Computed values

| Compound | Case | Functional | Shortest adsorbate–surface F–Ti distance [angstrom] |
|---|---|---|---|
| adsorbed XeF2 on clean TiN(100) | coverage 0.86 per nm², reacted: split into Xe (on Ti) and 2 × F (on Ti), 2 Xe-F bonds opened | vdW-DF2 | 1.85 |